DFT results

Au5AgPd2Hf4 in I4mm, No. 107, I4mm order with 10% unlike pairs by LAK (remark: doubtful: it includes the strain energy of another functional's geometry) → energy relative to the I4mm order with 40% unlike pairs 6.876 meV/atom